{"formula": "CaCl₄Mg", "sg": "C2/m", "case": "uniaxial strain ∥ [010]: +2%", "xc": "r2SCAN0", "remark": "doubtful: it includes the strain energy of another functional's geometry", "elastic strain energy [meV/atom]": 0.876}
{"formula": "CsLaAl2Ge2", "sg": "Pmm2", "case": "-1.2% biaxial strain in the (001) plane", "xc": "SevenNet-0 (machine-learned potential)", "elastic strain energy [meV/atom]": 1.465, "mean biaxial stress (tension positive) [GPa]": -0.727}
{"formula": "AlAsInP", "sg": "R3m", "case": "-0.8% biaxial strain parallel to (11-20)", "xc": "PET-OMat-S (machine-learned potential)", "elastic strain energy [meV/atom]": 1.247, "mean biaxial stress (tension positive) [GPa]": -1.029}
{"formula": "monoclinic cesium hydrogen sulfate", "case": "uniaxial strain ∥ [100]: -0.8%", "xc": "SevenNet-0 (machine-learned potential)", "elastic strain energy [meV/atom]": 0.063, "σ (uniaxial, tension positive) [GPa]": -0.153}
{"formula": "D019 Ti3Ga", "sg": "P63/mmc", "case": "+1.5% biaxial strain in the (0001) plane", "xc": "r²SCAN", "elastic strain energy [meV/atom]": 5.495, "mean biaxial stress (tension positive) [GPa]": 3.455}
{"formula": "AlCu₂GaO₄", "sg": "P-3m1", "case": "uniaxial [11-20] strain of +1%, laterally clamped", "xc": "LDA", "elastic strain energy [meV/atom]": 0.883, "σ (uniaxial, tension positive) [GPa]": 2.739}
{"formula": "CdZn2S3", "sg": "P3m1", "case": "+3% uniaxial strain along [11-20], other dimensions held", "xc": "Stillinger-Weber (force field)", "elastic strain energy [meV/atom]": 8.256, "σ (uniaxial, tension positive) [GPa]": 4.087}
{"formula": "BiNb₂S₄Sb", "sg": "P-3m1", "case": "+1% biaxial strain parallel to (0001)", "xc": "r²SCAN", "elastic strain energy [meV/atom]": 2.683, "mean biaxial stress (tension positive) [GPa]": 2.047}
{"formula": "rhombohedral barium titanate", "case": "+1.6% biaxial strain parallel to (0001)", "xc": "PET-MAD-S 1.6 (machine-learned potential)", "elastic strain energy [meV/atom]": 5.939, "mean biaxial stress (tension positive) [GPa]": 4.388}
{"formula": "O₄SiSn", "sg": "Cmmm", "case": "+1.5% biaxial strain parallel to (010)", "xc": "rigid-ion Morse (force field)", "elastic strain energy [meV/atom]": 9.367, "mean biaxial stress (tension positive) [GPa]": 9.616}
{"formula": "MgCr4O8", "sg": "F-43m", "case": "-1% biaxial strain in the (001) plane", "xc": "PET-OMat-S (machine-learned potential)", "elastic strain energy [meV/atom]": 0.946, "mean biaxial stress (tension positive) [GPa]": -1.373}
{"formula": "hafnium oxide", "sg": "Pca2₁", "case": "uniaxial strain ∥ [010]: -0.8%", "xc": "GGA-PBE", "elastic strain energy [meV/atom]": 0.790, "σ (uniaxial, tension positive) [GPa]": -2.579}
{"formula": "InNaS₂", "sg": "R-3m", "case": "+2% biaxial strain parallel to (0001)", "xc": "LDA", "elastic strain energy [meV/atom]": 6.008, "mean biaxial stress (tension positive) [GPa]": 2.530}
{"formula": "GeSiW", "sg": "Cmcm", "case": "+1% biaxial strain parallel to (010)", "xc": "LAK", "elastic strain energy [meV/atom]": 4.144, "mean biaxial stress (tension positive) [GPa]": 4.615}
{"formula": "Ge3Si5", "sg": "Cm", "case": "+3% uniaxial strain along [100]", "xc": "PET-OMAD-S (machine-learned potential)", "elastic strain energy [meV/atom]": 7.750, "σ (uniaxial, tension positive) [GPa]": 3.942}
{"formula": "CNaO₃Rb", "sg": "P3m1", "case": "uniaxial strain ∥ [0001]: -0.5%", "xc": "GGA-PBEsol", "elastic strain energy [meV/atom]": 0.062, "σ (uniaxial, tension positive) [GPa]": -0.155}
{"formula": "AgCl₂Li", "sg": "R-3m", "case": "uniaxial strain ∥ [0001]: -0.5%", "xc": "MACE-MPA-0+D3(BJ) (machine-learned potential)", "elastic strain energy [meV/atom]": 0.059, "σ (uniaxial, tension positive) [GPa]": -0.196}
{"formula": "Co₃Fe₄Mn", "sg": "Cmm2", "case": "+1.5% biaxial strain parallel to (001), zero out-of-plane strain", "xc": "MEAM (force field)", "elastic strain energy [meV/atom]": 6.612, "mean biaxial stress (tension positive) [GPa]": 5.897}
{"formula": "CeGa₂O₆Pb", "sg": "R32", "case": "uniaxial strain ∥ [0001]: -2.25%", "xc": "MACE-MPA-0 (machine-learned potential)", "elastic strain energy [meV/atom]": 4.185, "σ (uniaxial, tension positive) [GPa]": -4.918}
{"formula": "Cd₂HgSTe₂", "sg": "Imm2", "case": "uniaxial strain ∥ [001]: +0.8%", "xc": "GGA-PBEsol", "elastic strain energy [meV/atom]": 0.131, "σ (uniaxial, tension positive) [GPa]": 0.189}
{"formula": "zirconium molybdate", "case": "two-dimensional structure, under an in-plane biaxial strain of +0.5%", "xc": "LDA", "elastic strain energy [meV/atom]": 0.359, "mean in-plane 2D stress (positive = tensile) [N/m]": 0.423}
{"formula": "MnPTe₃", "case": "two-dimensional structure, under an in-plane biaxial strain of -3%", "xc": "LDA", "remark": "doubtful", "elastic strain energy [meV/atom]": 19.90}
{"formula": "Ge₄Si", "sg": "C2/m", "case": "+1.6% biaxial strain parallel to (100), zero out-of-plane strain", "xc": "GGA-PBE", "elastic strain energy [meV/atom]": 6.106, "mean biaxial stress (tension positive) [GPa]": 2.456}
{"formula": "GeSi₂Sn", "sg": "P3m1", "case": "-4.5% biaxial strain parallel to (0001), zero out-of-plane strain", "xc": "PET-OMat-S (machine-learned potential)", "elastic strain energy [meV/atom]": 39.90, "mean biaxial stress (tension positive) [GPa]": -6.486}